1. low-density a-InGaZnO$_{4}$ model with ρ = 5.53 g·cm⁻³, Ga atom (bonded to 4 O at 1.80 to 1.95 Å), defect-free, quenched sample 1: r²SCAN (remark: such values missed their lab check; a learned potential made the glass) ⁷¹Ga quadrupole coupling C_Q (eQV_zz/h) 25.3 MHz, asymmetry η$_{Q}$ of the quadrupole coupling tensor 0.62